r2SCAN meta-GGA gives CaO3 (Aea2) a bulk modulus K of 81 GPa.